According to scalar-relativistic r2SCAN, an isolated neutral Na–Ca atom pair (head-on approach along the lowest potential curve found, at the stated c.m. energy) (remark: not checked against measurements) has a distance of closest approach at 1 eV of 2.442 Å, a distance of closest approach at 3 eV of 1.952 Å, a distance of closest approach at 10 eV of 1.519 Å, a distance of closest approach at 30 eV of 1.205 Å, a distance of closest approach at 100 eV of 0.862 Å and a distance of closest approach at 300 eV of 0.609 Å.
According to scalar-relativistic MP2, an isolated neutral Ca–Lu atom pair (head-on approach along the lowest potential curve found, at the stated c.m. energy) (remark: not checked against measurements) has a distance of closest approach at 1 eV of 2.704 Å, a distance of closest approach at 10 eV of 1.706 Å, a distance of closest approach at 30 eV of 1.382 Å, a distance of closest approach at 100 eV of 1.070 Å, a distance of closest approach at 300 eV of 0.832 Å and a distance of closest approach at 1000 eV of 0.601 Å.